{"compound": "individual Cr atom on the (100) surface of Rh", "method": "DFT (PBEsol)", "remark": "the same calculation in r2SCAN+rVV10 missed its lab check on barriers; functionals disagree on its spin", "lowest-barrier direction's hop activation energy [eV]": 0.765, "exchange diffusion barrier with a surface atom [eV]": 0.766}